{"compound": "titanium disilicide (TiSi2)", "space_group": "Fddd", "system": "(010) facet, outer planes as cut: Si/Si/Ti/Si at depths of 0.0/0.6/1.4/2.1 Å, axes: 4.8 × 8.3 × 8.5 Å", "method": "RPBE//rev-vdW-DF2", "remark": "not checked against measurements", "surface energy (at mid-range chemical potentials) [J/m2]": 1.75}